Calculated properties

| Formula | Symmetry | Functional | Result |
|---|---|---|---|
| ZrScGe4 | Amm2 | DFT (r2SCAN) | plasma frequency 4.21 eV; rms Fermi velocity 6.83 ×10⁵ m/s; resistivity times mean free path 20.4 ×10⁻¹⁶ Ω m²; lowest plasma frequency 2.72 eV; highest plasma frequency 4.99 eV; resistivity times mean free path along best axis 15.4 ×10⁻¹⁶ Ω m² |
| Al2Ir2CoVTi2 | P-4m2 | DFT (r2SCAN) | shear modulus 115 GPa; Young's modulus 289 GPa; Poisson ratio 0.26; density 9.54 g/cm³; hydrostatic bulk modulus 200 GPa; universal anisotropy index 0.33 |